Computed values

| Formula | Symmetry | Case | Method | Remark | Result |
|---|---|---|---|---|---|
| Co6Ge4SiSn | P6/mmm | - | PET-OMat-S (machine-learned potential) | doubtful: the cell and its end members may not have kept one structure | ΔH_mix relative to SnCo3Ge2 (P6/mmm) and SiCo3Ge2 (P6/mmm) 25.15 meV per atom |
| cobalt palladium arsenide CoPdAs6 | C2/m | (100) surface, film 8.4 angstroms in thickness | SG4 | - | electronic density of states near the Fermi level (within about 0.2 eV) 0.267 states/eV per atom |